Calculated properties

[transition-state theory on r2SCAN+rVV10] HfO2 (amorphous, bare surface), reaction Ru(PhEt)(Et-chd) → Ru(PhEt)* + Et-chd (Ru(PhEt)(Et-chd) = (1-ethyl-1,4-cyclohexadiene)(ethylbenzene)ruthenium), 1.19 nm² cell, gas at 10 Pa (remark: this method missed its lab check on sticking probabilities; a lower path may exist; crowded by its periodic images; one patch of a glass that a learned potential made): k_B T² d ln k/dT for the reaction from the adsorbed state at 250 °C = 1.57 eV, log₁₀ of the Arrhenius prefactor for the surface reaction starting from the adsorbed state, in s⁻¹, at 250 °C = 15.1, log10 of the rate constant from the adsorbed state in s⁻¹ at 250 °C = 0.0, common logarithm of the rate coefficient for the reverse process (per second) at 250 °C = 1.1, log10 of the reaction probability at 250 °C = -2.9